First-principles data

Ag2ZrAl in Fm-3m
functional: r2SCAN, with independent particles
k (film, λ = 365 nm): 2.51
film refractive index at 365 nm: 3.03

Sc3Hf5N8 in R-3m
functional: r2SCAN, with independent particles
k (film, λ = 365 nm): 0.52
film refractive index at 365 nm: 1.80

TaSiAs in P4/nmm
functional: r2SCAN, with independent particles
k (film, λ = 365 nm): 3.03
film refractive index at 365 nm: 3.73

Nd5AlSe4 in I4/m
functional: r2SCAN, with independent particles
k (film, λ = 365 nm): 1.24
film refractive index at 365 nm: 1.85

TlZnAsO4 in P21
functional: r2SCAN with the gap of HSE06, with independent particles
k (film, λ = 365 nm): 0.00
film refractive index at 365 nm: 2.02

BaLa3Te4 in Cmmm
functional: r2SCAN+rVV10, with independent particles
k (film, λ = 365 nm): 0.61
film refractive index at 365 nm: 2.83

ZnNi9O10 in P-1
functional: r2SCAN+U with the gap of HSE06, with independent particles
k (film, λ = 365 nm): 0.00
film refractive index at 365 nm: 2.38

ScAuGe in P63mc
functional: r2SCAN, with independent particles
k (film, λ = 365 nm): 2.70
film refractive index at 365 nm: 2.58

BaLaBi in I4/mmm
functional: r2SCAN, with independent particles
k (film, λ = 365 nm): 2.02
film refractive index at 365 nm: 2.57

Zr4CN3 in R-3m
functional: r2SCAN, with independent particles
k (film, λ = 365 nm): 0.70
film refractive index at 365 nm: 2.06

Sr2Cu3O5 in Immm
functional: r2SCAN+U with the gap of HSE06, with independent particles
k (film, λ = 365 nm): 1.10
film refractive index at 365 nm: 2.67

Mn3Pd7 in C2/m
functional: r2SCAN, with independent particles
k (film, λ = 365 nm): 3.04
film refractive index at 365 nm: 2.13